Computed values

PBE+D3(BJ) run on MgSnO2 (space group P4mm, #99) finished: electron band mass = 0.51 m₀
GGA-PBEsol run on Al3GaN4 (space group C2/m, #12), (001) plane strained biaxially by +2%, remaining dimensions unchanged finished: electron band mass = 0.26 m₀
PBE+D3 run on Ga3P2As (space group P3m1, #156) finished: electron band mass = 0.11 m₀
GGA-PBEsol run on AgCsO (space group Cmcm, #63) (remark: doubtful) finished: electron band mass = 1.05 m₀